Within GAM, the (110) surface of Rh₃Pd (P4/mmm) (5.7 Å thick film) is found to have a N(E) within ~0.2 eV of EF of 1.927 states/eV per atom.
The (110) surface of D03 Ta₃W (9.2 Å thick film) was studied in r2SCAN+SOC, where its N(E) within ~0.2 eV of EF equals 1.032 states/eV per atom.
The (001) surface of VNiGe (Pnma) (14.0 Å thick film) was studied in r2SCAN, where its N(E) within ~0.2 eV of EF equals 0.780 states/eV per atom.
The (110) surface of TbPo (Fm3̄m) (9.0 Å thick film) was studied in HSE06 (remark: doubtful), where its N(E) within ~0.2 eV of EF equals 0.594 states/eV per atom.
Within PBEsol, the (110) surface of ZrPtIn (F4̄3m) (9.0 Å thick film) is found to have a N(E) within ~0.2 eV of EF of 1.130 states/eV per atom.
The (100) surface of BaAuAgGe₂ (I4̄m2) (4.6 Å thick film) was studied in r2SCAN, where its N(E) within ~0.2 eV of EF equals 0.620 states/eV per atom.
The (112̄0) surface of SrAuAg₂ (R3m) (9.3 Å thick film) was studied in HSE12s, where its N(E) within ~0.2 eV of EF equals 0.333 states/eV per atom.
Within HSE06, the (110) surface of MoRh₂Zn (P4/mmm) (5.9 Å thick film) is found to have a N(E) within ~0.2 eV of EF of 0.408 states/eV per atom.
The (100) surface of CaAuCuGe₂ (I4̄m2) (4.2 Å thick film) was studied in r2SCAN (remark: doubtful), where its N(E) within ~0.2 eV of EF equals 0.381 states/eV per atom.
Within LDA, a (001) film of NiSi (film thickness ~8 Å) is found to have a N(E) within ~0.2 eV of EF of 0.450 states/eV per atom.
The (110) surface of Nb4N5 (I4/m) (19.3 Å film) was studied in MS-PBEl, where its N(E) within ~0.2 eV of EF equals 0.199 states/eV per atom.
Within r2SCAN+SOC, the (110) surface of Ca₂YZn₃ (P4/mmm) (7.6 Å thick film) (remark: doubtful) is found to have a N(E) within ~0.2 eV of EF of 0.925 states/eV per atom.